1. CN on Si-terminated MnP-type RhSi(011), axes b < a < c: RPBE//rev-vdW-DF2 (remark: the same calculation in rev-vdW-DF2 missed its lab check) formation energy relative to CH4(g), NH3(g) and H2(g) 2.70 eV